Cu4SnGe (Cmcm) | r2SCAN | net magnetization 0.00 μ_B/atom
tetragonal Lu$_{2}$WO$_{6}$ (P4$_{2}$/mnm, tetragonal) | HSE06 | net magnetization 0.00 μ_B/atom
MoFe2 Laves phase (P63/mmc) | r2SCAN | net magnetization 1.79 μ_B/atom
Zr2ZnIn3 (Cmmm) | r2SCAN+rVV10 | net magnetization 0.00 μ_B/atom
Ca3In (P63/m) | r2SCAN | net magnetization 0.00 μ_B/atom
tetragonal Ag$_{2}$MgGeO$_{4}$ (I$\bar{4}$, tetragonal) | r2SCAN+rVV10 | net magnetization 0.00 μ_B/atom
rhombohedral lead(II) orthovanadate (R$\bar{3}$m, rhombohedral) | HSE06 | net magnetization 0.00 μ_B/atom
monoclinic TlEr$_{3}$Te$_{2}$ (C2/m, monoclinic) | r2SCAN+rVV10 (remark: 4f moments left out) | net magnetization 0.00 μ_B/atom
tetragonal SrSc$_{2}$ (I4/mmm, tetragonal) | r2SCAN | net magnetization 0.00 μ_B/atom
Fe-langasite Sr$_{3}$Fe$_{3}$SbSi$_{2}$O$_{14}$ | r2SCAN+U+rVV10 (remark: the magnetic order is undecided) | net magnetization 0.22 μ_B/atom
monoclinic monocalcium gallate (P2$_{1}$/c, monoclinic) | r2SCANh | net magnetization 0.00 μ_B/atom
monoclinic RuAsTe (P2$_{1}$/c, monoclinic) | r2SCAN | net magnetization 0.00 μ_B/atom
CdZnS2 (P-4m2) | r2SCAN+rVV10 | net magnetization 0.00 μ_B/atom
tetragonal Ni$_{5}$SnAs$_{2}$ (I4/mmm, tetragonal) | r2SCAN | net magnetization 0.00 μ_B/atom
cubic Ti$_{3}$Ga$_{3}$C (Fd$\bar{3}$m, cubic) | r2SCAN | net magnetization 0.00 μ_B/atom
Lu2BeO4 (Pnma) | r2SCAN | net magnetization 0.00 μ_B/atom
Bi2S3 (R-3m) | r2SCAN+D4 | net magnetization 0.00 μ_B/atom
cubic La$_{3}$NiCl$_{3}$ (Pm$\bar{3}$m, cubic) | r2SCAN+rVV10 | net magnetization 0.00 μ_B/atom
monoclinic SrSb$_{3}$ (C2/m, monoclinic) | r2SCAN | net magnetization 0.00 μ_B/atom
hexagonal Sc$_{4}$SbTe$_{3}$ (P6$_{3}$/mmc, hexagonal) | vdW-DF3-opt2 | net magnetization 0.00 μ_B/atom
cubic Ti$_{2}$WTc (Fm$\bar{3}$m, cubic) | r2SCAN | net magnetization 0.00 μ_B/atom
Tc2Ge (Pnma) | r2SCAN | net magnetization 0.00 μ_B/atom
orthorhombic YZn$_{11}$Al (Imm2, orthorhombic) | r2SCAN | net magnetization 0.00 μ_B/atom
trigonal CsBiMnCl$_{6}$ (P312, trigonal) | r2SCAN+rVV10 (remark: the magnetic order is undecided) | net magnetization 0.56 μ_B/atom